DFT results

r2SCAN gives monoclinic Ag4CuNiSn2 in Pm a lattice constant a of 5.235 Å, a unit-cell parameter b of 4.525 Å, a c-axis lattice parameter of 5.783 Å, a crystallographic density Dx of 9.610 g cm⁻³, a ⟨dNN⟩ of 2.692 Å and a conventional unit-cell parameter β of 93.77 °. SevenNet-0 (machine-learned potential) predicts that rhombohedral BaIrGa2 in R-3m has a bulk modulus K of 62 GPa. optB88-vdW predicts that tetragonal TaTiN in P4/nmm has an electronic density of states near the Fermi level (within about 0.2 eV) of 0.911 states/eV per atom. PET-OMat-S (machine-learned potential) predicts that InZr3C2 MAX phase has a bulk modulus K of 128 GPa. r2SCAN predicts that tetragonal NbW3Co8 in P-4m2 has a formation energy of 0.04 eV per atom. GAM gives monoclinic Ba2FeCu3Ga10 in Cm (under 10 GPa pressure) an electronic density of states near the Fermi level (within about 0.4 eV) of 0.380 states/eV per atom. r2SCAN+SOC predicts that RbKPb2As2 in P3m1 has an electron effective mass of 0.31 m0. vdW-DF-C09 predicts that orthorhombic LaVO3 in Imma has a magnetization M of 0.00 μB/atom. r2SCAN+rVV10 predicts that trigonal Ba3MnSb2O6 in P-3m1 (under 9 GPa pressure) has an electronic density of states near the Fermi level (within about 0.4 eV) of 0.154 states/eV per atom, a DOS spin polarization near EF of 31.50 % and a highest spin moment of any atom of 4.247 μ_B. PBEsol predicts that Ni3Ga in I4/mmm (-0.75% uniaxial strain along [110]) (remark: doubtful: the average over energy may be far from the value at the Fermi level itself, and can even change the other way) has an electronic density of states near the Fermi level (within about 0.2 eV) of 1.308 states/eV per atom. MACE-MPA-0 (machine-learned potential) predicts that cubic V4N in Pm-3m (+0.5% (110) biaxial strain) has an elastic strain energy of 0.284 meV per atom and a mean biaxial stress (tension positive) of 0.736 GPa. PET-OMat-S (machine-learned potential) gives Ba2VInAl2S8 in P-42m a shear modulus (VRH average) of 15.84 GPa, a VRH Young's modulus of 40.22 GPa, an elastic stiffness constant C11 of 50.49 GPa, an elastic stiffness constant C12 of 14.81 GPa, an elastic stiffness constant C13 of 14.20 GPa and an elastic stiffness constant C33 of 79.01 GPa. evGW@r2SCAN gives Si4AsN3O2 in P1 (P1 order with 46% unlike pairs) a computed E_gap of 5.42 eV. PET-OMat-S (machine-learned potential) gives Fe3Co2Pt4Ni3 in P2/m a formation energy of -0.17 eV per atom. r2SCAN predicts that monoclinic TaTiNbMo3 in P21/m has a volume of 16.5 Å3/atom. MS-PBEl predicts that orthorhombic In2Ga2SbTe3 in Imm2 has an electronic density of states near the Fermi level (within about 0.2 eV) of 0.334 states/eV per atom. PET-OMat-S (machine-learned potential) predicts that RuRh3Co2 in P3m1 has a wavenumber of the lowest-lying optical phonon at the Brillouin zone centre (negative if imaginary) of 70.53 cm-1. r2SCAN gives orthorhombic Zr3Pd3Al2Ga in Amm2 (Amm2 atomic arrangement with 50% mixed pairs) a volume of 17.6 Å3/atom. mBJ gives brannerite-type ZnV2O6 (under uniaxial strain of +2% in the [001] direction) a hole effective mass (harmonic mean over directions) of 1.637 m0. SG4 predicts that AuVTe2 in R-3m (at 15 GPa) has an electronic density of states near the Fermi level (within about 0.2 eV) of 0.425 states/eV per atom. HSE06+D3(BJ) predicts that orthorhombic C6H2Br2N2O in P212121 has a computed E_gap of 2.78 eV. PBEsol+D3(BJ) gives tetragonal NaIn3As2Se2 in P-4m2 (remark: doubtful: the gap is so narrow that the bands may be inverted) an electron effective mass of 0.04 m0. r2SCAN predicts that trigonal V2Re7 in P-3m1 (-2.4% (0001) biaxial strain) has a volume of 14.0 Å3/atom. HISS gives triclinic C26H26Br2N2S3 in P-1 (remark: doubtful) a hole effective mass (harmonic mean over directions) of 7.287 m0.